Q: What does r2SCAN give for Al3 Co4 Ti1 (I4/mmm, tetragonal)?
A: The formation energy is -0.56 eV per atom.

Q: What does r²SCAN+rVV10 give for AuGe5Te4 (Cm)?
A: The formation energy is 0.06 eV per atom.

Q: What does r2SCAN give for In2 Pd9 Zn1 (P4/mmm, tetragonal)?
A: The formation energy is -0.42 eV per atom.

Task: estimate the r2SCAN result for In1 O2 Sn1 (R-3m, rhombohedral).
Answer: formation energy -1.40 eV per atom

Task: estimate the r2SCAN result for Ta2V4Co3C3 (C2/c).
Answer: formation energy -0.41 eV per atom

Q: What does r²SCAN+U give for C2 Ni1 O6 Rb1 (C2/c, monoclinic)?
A: The formation energy is -1.49 eV per atom.

Q: What does r²SCAN+U give for Co1 O8 P2 Sn1 (P2_1/m, monoclinic)?
A: The formation energy is -2.17 eV per atom.

Q: What does r2SCAN give for Fe3 Mn1 Nb2 (P6_3/mmc, hexagonal)?
A: The formation energy is -0.03 eV per atom.